Computed values

With PBEsol ΔSCF on r2SCAN+rVV10 geometries, we obtain for a C atom (bonded to H and 2 C, and to Al of the surface) of intact adsorbed ZrCp(NMe2)3 on bare alpha-Al2O3 (0001) (adsorbed at an areal density of 0.73/nm²) (remark: not checked against measurements; partly dissociated, with a bond stretched by over 18%; at best metastable, as a reacted form is lower) a core-level C 1s binding-energy shift (relative to C bonded to H, 2 C and Zr in gaseous ZrCp(NMe2)3) of -0.45 eV.
Calculations on interstitial Ag in quartz (SiO2) in P3_221 (q = +2, S = 1/2, approximately C2 symmetry) with DD-PBE0 on HSE06 geometries yield a net spin on all the Ag atoms of 0.62 electrons, a net spin on all the O atoms of 0.39 electrons and a net spin on all the Si atoms of -0.01 electrons.
Calculations on the reaction C3H8Cl2NSi* + H* → C3H9Cl2NSi at a full inhibitor layer of trichloro(propyl)silane (bound by Si(nPr)Cl3 + H* → SiC3H7Cl2* + HCl; 2.6 per nm²) on a-Si3N4 with 4.3 NH2/nm² and 4.3 NH/nm² (surface cell area 1.16 nm²) with transition-state theory on HSE06-D3(BJ)//r2SCAN+rVV10 (remark: r2SCAN+rVV10 missed its lab check on layers' densities and losses; its edge-sharing tetrahedra may be unusually reactive; one patch of a glass that a learned potential made; other bonds change too; the slab has a lower form) yield a log10 of the reverse rate constant in s⁻¹ (250 °C) of 8.1, a Arrhenius activation energy of desorption of the gaseous product (250 °C) of 0.95 eV and a log10 of the rate constant of desorption of the gaseous product in s⁻¹ (250 °C) of 9.1.
With HSE06 (relaxed in HSE06), we obtain for substitutional Cl at the O site in amorphous InGaZnO4 quenched at 3 K/ps (threefold O site in the pristine host with Ga at 1.84 Å and In at 2.06 and 2.12 Å, EF = EC, ½Cl2 and ½O2 as references) (remark: a learned potential made the glass; not checked against measurements; one site in one model; the ion has left its site, so it's more like an interstitial near a neutral vacancy; includes a lasting rearrangement of the glass) a formation energy (charge -1) of 3.71 eV.
With HSE06 (relaxed in HSE06), we obtain for F occupying the oxygen site in amorphous 2:3:1 In-Ga-Zn oxide (on a fourfold-coordinated O site with Ga (1.86, 2.06 Å) and In (2.20, 2.23 Å) neighbors in the defect-free host) (remark: a learned potential made the glass; not checked against measurements; one site in one model; includes a lasting rearrangement of the glass) a transition level below conduction band (+1/-1) of -0.37 eV.
With r2SCAN+rVV10, we obtain for a free-standing (110) film of 8 cation layers cut from polar orthorhombic (Pca21) HfO2 (polar axis c, with 1 × (O replaced by NH) on each face per 36 Å² cell) (remark: not checked against measurements) a surface energy (mean of both faces, relative to the crystal and free NH3 and H2O at 0 K) of 2.56 J/m², an energy relative to the bulk monoclinic (P21/c) phase and free NH3 and H2O at 0 K of 774.2 meV per cation, an energy of the crystal that it was cut from relative to the bulk monoclinic (P21/c) phase of 44.8 meV per cation and an energy change from the bare film (per O replaced by NH, taking up NH3 and giving off H2O, negative if favorable) of 1.114 eV.
With HISS, we obtain for molecular O2 trapped interstitially in an amorphous In/Ga/Zn oxide, In:Ga:Zn = 4:1:1 (void-adjacent site, q = 0 geometry: triplet O2, d(O–In) = 2.49 Å, no metal bond on the second O) (remark: a learned potential made the glass; not checked against measurements, and a related check on crystals missed; one site in one model; includes a lasting rearrangement of the glass) an effective correlation energy U of -0.11 eV.
Calculations on an O atom (bonded to 1 In, 1 Ga and 1 Zn at 1.85 to 2.18 Å) in non-crystalline In–Ga–Zn oxide with [In]:[Ga]:[Zn] = 4:2:3 (no defects, quench #4) with r2SCAN meta-GGA (remark: such values missed their lab check; a learned potential made the glass) yield a quadrupole coupling C_Q of ¹⁷O of 4.75 MHz and a field-gradient asymmetry η of 0.79.
Calculations on a surface Ru atom (bonded to 6 Al and 4 Ru, and to N of the adsorbate; level with the adsorbate-free surface's top heavy atom; one of 2 alike) beside intact adsorbed NH on bare RuAl(110) surface (adsorbed at an areal density of 1.00/nm²) with RPBE ΔSCF on r2SCAN+rVV10 geometries (remark: its lab check passed, but had no case like this; its calibration, in a metal, may not carry over) yield a core-level Ru 3d5/2 binding energy (from the Fermi level, calibrated to one measured line) of 279.05 eV.
Calculations on *NH2N → *NHN + *H on the Hf/N-terminated HfN(100) facet with harmonic transition-state theory on r2SCAN+rVV10//rev-vdW-DF2 (remark: the same calculation in rev-vdW-DF2 missed its lab check on barriers; the program warned about an electronic state) yield a log10 of the forward rate constant in s⁻¹ (200 °C) of 6.3, a log10 of the forward rate constant in s⁻¹ (300 °C) of 7.5, a log10 of the forward rate constant in s⁻¹ (400 °C) of 8.4 and a log10 of the backward rate constant in s⁻¹ (300 °C, per site at unit coverages) of -0.3.
With r2SCAN meta-GGA, we obtain for a Zn atom (bonded to 4 O; 2.87 Å from the defect) at an O vacancy holding two H (charge 0; as two H on metals; the missing O was bonded to 2 In and 1 Zn; nearest metals Zn at 1.9 Å, In at 2.0 Å, In at 2.1 Å, In at 3.1 Å and In at 3.4 Å) in amorphous indium zinc oxide with an atomic In:Zn ratio of 1:1 (remark: not checked against measurements; a learned potential made the glass; includes a lasting rearrangement of the glass; with the core hole its sign may differ) an initial-state Zn 1s binding-energy shift (relative to its element's mean in the defect-free film) of 0.03 eV and an initial-state Zn 1s binding-energy shift (relative to the same atom without the defect) of 0.07 eV.
Calculations on the gas-phase dissociative electron attachment e⁻ + CF2=CFCH=CH2 → CH2CHCFCF⁻ + F (parent molecule: 1,1,2-trifluoro-1,3-butadiene) with PBE0-D3(BJ)//ωB97X-D3(BJ) (remark: not checked against measurements) yield a thermochemical threshold energy at 0 K of 3.27 eV.
Calculations on one impact of a neutral 6.8 eV Xe atom on Pt(111) without adsorbates (45° off-normal incidence, aimed along a line 1.37 Å from one top-layer Pt atom and 0.74 Å from another, substrate temperature 0 K, at the instant of maximum force on the projectile) with PBEsol on r2SCAN geometries (remark: not checked against measurements; one trajectory, not a mean) yield a potential energy (relative to the slab at rest and the projectile far away) of 2.17 eV.
With r2SCAN meta-GGA, we obtain for the H–vacancy complex (H_i–Va_O) in rutile SnO2 in P4_2/mnm (q = +1) (remark: such values missed their lab check, which had only other elements; the H fills the vacancy) an initial-state Sn 3d binding-energy shift from the perfect crystal (mean over 2 atoms 2.1 Å from the defect's centre) of 0.74 eV and an initial-state Sn 3d binding-energy shift from the perfect crystal (one atom 2.2 Å from the defect's centre) of 0.74 eV.
With transition-state theory on ωB97M-V//PBE0-D3(BJ), we obtain for the gas-phase reaction AlEt2Cl + H2O → AlEtCl(OH) + C2H6 (remark: not checked against measurements; the reactants first form a complex; the barrier from the reactants' complex may be much higher) a log10 of the rate per molecule in s⁻¹ under 100 Pa of the co-reactant (200 °C) of 3.4, a log10 of the rate per molecule in s⁻¹ under 100 Pa of the co-reactant (300 °C) of 3.2 and a log10 of the rate per molecule in s⁻¹ under 100 Pa of the co-reactant (400 °C) of 3.1.
Calculations on Ir3 cluster on Ta(110) (adsorption only, no surface reaction) with r2SCAN+rVV10 (remark: this method missed its lab check) yield an energy of the heaped or upright form less the flat-lying form of 3.95 eV.
Calculations on the aqueous-phase reaction of F⁻ with Si(GeH3)3-H (SiGe cluster model) that breaks the Si-H bond (plus 3 explicit H2O, etchant conc. 1 M, proceeding associatively) with ωB97M-V/SMD//B3LYP-D4 (remark: this method missed its lab check) yield a Gibbs energy of the reactant complex relative to the separated reactants (25 °C) of 30.5 kJ/mol, a Gibbs energy of the first transition state relative to the separated reactants (Si-F forms, 25 °C) of 69.5 kJ/mol, a Gibbs energy of the intermediate relative to the separated reactants (adduct, 25 °C) of 53.1 kJ/mol, a Gibbs energy of the second transition state relative to the separated reactants (Si-H breaks and H transfer, 25 °C) of 128.5 kJ/mol and a Gibbs energy of the product complex relative to the separated reactants (25 °C) of -3.7 kJ/mol.
Calculations on the gas-phase electron-impact dissociative ionization GaH(PH3) + e⁻ → H⁺ + Ga(PH3) + 2e⁻ with ωB97M-V//ωB97X-D3(BJ) (remark: not checked against measurements) yield a thermochemical threshold energy at 0 K of 16.29 eV.
Calculations on the surface reaction MoF6(ads) + SiH3(ads) → MoF5(ads) + SiH3F(ads) on Mo(110) with harmonic transition-state theory on RPBE//rev-vdW-DF2 (remark: an adsorbed state has a lower form, perhaps behind a barrier; only an estimate, as no saddle converged) yield a log10 of the forward rate constant in s⁻¹ (200 °C, per site at unit coverages) of -0.2, a log10 of the forward rate constant in s⁻¹ (300 °C, per site at unit coverages) of 2.0 and a log10 of the forward rate constant in s⁻¹ (400 °C, per site at unit coverages) of 3.6.
Calculations on the gas-phase dissociative electron attachment e⁻ + BH2(SiMe3) → BH(SiMe3)⁻ + H with B2GP-PLYP-D3(BJ)//ωB97X-D3(BJ) (remark: not checked against measurements) yield a thermochemical threshold energy at 0 K of 3.44 eV.
Calculations on hafnium-alloyed rutile TiO2 containing 1 Hf in place of Ti per 8 formula units ((110) film clamped to the lattice of IrO2, space group Imm2, the ideal rutile cell's axes a ≤ b) with GGA-PBEsol (remark: the same calculation in r2SCAN+rVV10 missed its lab check; functionals give different space groups; for one orientation of the dopants; the cell is polar, so this may be a frozen ferroelectric's response; r2SCAN+rVV10 missed a lab check of how strain shifts anatase's soft mode; undoped rutile TiO2 comes out much too soft) yield a soft-mode frequency along a of 22 cm-1, a soft-mode frequency along b of 22 cm-1, a soft-mode frequency along c of 127 cm-1, a soft-mode share of the ionic permittivity along a of 0.43, a soft-mode share of the ionic permittivity along b of 0.43 and a soft-mode share of the ionic permittivity along c of 0.21.
With GGA-PBEsol, we obtain for Mg-doped W(110) with 0.25 ML Mg substituted in the surface layer (remark: the added element's arrangement is assumed) a work function of 4.50 eV.
Calculations on tetragonal (P42/nmc) ZrO2 with Gd on 12.5% of the cation sites and F on 6.25% of the anion sites (stress-free, one quasi-random Zr28Gd4O60F4 cell) with r2SCAN+rVV10 yield a density of 6.334 g/cm³ and an effective polar phonon frequency of 221 cm-1.
With HSE06 hybrid DFT, we obtain for F on O's site in amorphous Ga-Zn oxide (Ga:Zn = 2:1) (at an O site originally bonded to Zn at 1.93 Å, Ga at 1.93 Å, Ga at 1.95 Å, Zn at 2.08 Å) (remark: a learned potential made the glass; not checked against measurements; one site in one model; may include the glass's own relaxation) a transition level below conduction band (+1/-1) of -0.15 eV.